Calculated properties

- rhombohedral Sn7VO16 (space group R-3): r2SCANh V/N 10.7 A^3/atom
- cubic Ba16O15Cl (space group Im-3m): r2SCAN0 V/N 21.6 A^3/atom